Computed values

r2SCAN+D4 run on BeCd₃S₃Te (R3m, #160) finished: volume = 24.1 Å³ per atom
PBEsol run on Cs2PbGeBr6 (R-3), at 3 GPa finished: volume = 32.6 Å³ per atom